Calculated properties

Formula  Symmetry  Case  Theory  Remark  Pair interaction energy (negative = attractive) [eV]
Ta4Ir4Al7Pb  Fmm2, orthorhombic  two dopants in close proximity  HSEsol  doubtful: it includes the strain energy of another functional's geometry  -0.195
Mo2Al2B7C  Fmm2, orthorhombic  two dopants in close proximity  r2SCAN+SOC  doubtful: it includes the strain energy of another functional's geometry  0.593
Mg2FeCu7In2  P21  middle pair  DFT (r2SCAN)  doubtful  -0.052
Zr2Sc16As6P9S3  P1, triclinic  pair in the far arrangement  DFT (r2SCAN)  doubtful: the reference from which the result counts may be unsound  -0.104
Ca10InHg5  Cmme  far pair  r2SCAN+SOC  doubtful: it includes the strain energy of another functional's geometry  -0.014
Mg4B15Ge  Cm, monoclinic  middle pair  r2SCAN+rVV10  doubtful  -1.149
Zn2Au10Ga9Sb9  P31m, trigonal  two dopants in close proximity  PET-MAD-S 1.6 (machine-learned potential)  -  -0.097
AgPd11Cu4B2  Pm, monoclinic  pair in the far arrangement  hybrid DFT (HSE06)  doubtful: it includes the strain energy of another functional's geometry  0.051
Mg11ScB4N12  Cm, monoclinic  two dopants in close proximity  PET-OMAD-S (machine-learned potential)  -  1.246
Zn2Pt19Ag15  P1  close pair  hybrid DFT (HSE06)  doubtful: it includes the strain energy of another functional's geometry  -0.230
Pd9Te16N2  P1, triclinic  middle pair  HISS  doubtful: it includes the strain energy of another functional's geometry  -1.243
Zn4In4PO9  R3m, rhombohedral  middle pair  r2SCAN+D3(BJ)-ATM  doubtful: the reference from which the result counts may be unsound  2.262
Pb6SnPTe6  P1, triclinic  pair in the far arrangement  CHGNet 0.3.0 (machine-learned potential)  -  0.004
La2Ti13Se12  P1, triclinic  middle pair  optPBE-vdW  doubtful: it includes the strain energy of another functional's geometry  -1.268
Mg7AgSi4  Cm, monoclinic  middle pair  MACE-MPA-0 (machine-learned potential)  -  0.449
Mg2Cu4Si2S2SbTe5  P1  close pair  DFT-PBEsol  doubtful  -0.245